First-principles data

Crystal	Case	Functional	Remark	Result
[Ir(OH)2(H2O)4]⁺ in aqueous solution	octahedral structure, 2S + 1 = 1	B3LYP-D4/C-PCM with 12 explicit outer waters	-	mean Ir–OH bond distance 2.041 Å; mean Ir–O(aqua) distance 2.090 Å; mean number of H-bonds donated by the solute to the outer waters 8.7; ⟨nHB⟩ accepted from outer-shell waters 6
Si(100)-(2×1) with Cl-Si-Si-Cl surface dimers (one Cl per dimer atom)	reaction SiH4 → SiH3* + H* (opening one of the surface's Si-Si bonds), 1.18 nm² supercell	ωB97M-V//r2SCAN+rVV10	r2SCAN+rVV10 missed its lab check on barriers	ETS − EIS, with the adsorbed state as initial state (IS) 2.49 eV; ΔETS (vs. separated reactants) 2.35 eV
wurtzite-type AlN with boron substituted on 8.33% of the cation sites	(0001) film, 0% biaxial strain, one Al44B4N48 SQS, single-domain	DFT (PBEsol)	not checked against measurements	C11 395 GPa; C12 140 GPa; C13 112 GPa; C33 367 GPa; C44 117 GPa
bare W(110) following chlorine adsorption, 7.1 × 10¹⁴ cm⁻² Cl added	reaction HCl(g) → Cl(surface) + 1/2 H2(g), 0.85 nm² surface cell	rev-vdW-DF2//r2SCAN+rVV10	r2SCAN+rVV10 missed its lab check	mean energy change of the reaction on going from zero to this coverage -1.83 eV